DFT results

r2SCAN+rVV10 predicts that La<sub>4</sub>SnTe<sub>3</sub> in Pm-3m has a formation energy per atom of -1.67 eV/atom.
r2SCAN predicts that Zn3Ga2Ge3N8 in P-4 has a shear modulus μ of 106 GPa and a Young's modulus of 267 GPa.
r2SCAN gives Cr<sub>6</sub>CN<sub>2</sub> in P-31m an area fraction of {0001} facets in the Wulff shape of 4 %.
r2SCAN+rVV10 gives Sc<sub>2</sub>AgAl in P4/mmm a formation energy per atom of -0.37 eV/atom.